DFT results

r²SCAN+rVV10 predicts that a free-standing (001) film of 6 cation layers cut from polar orthorhombic (Pca21) HfO2 (polar axis c, 1×2 cell, with 2 × (OH⁻ added on the positive face and H⁺ added on the negative face), doped with 1 Mg for Hf and 1 O vacancy per 52 Å² cell, dopants in the middle layers) (remark: not checked against measurements; the doped film is only metastable) has a solution energy (taking up rock-salt MgO and giving off monoclinic HfO2) of 0.926 eV per Mg.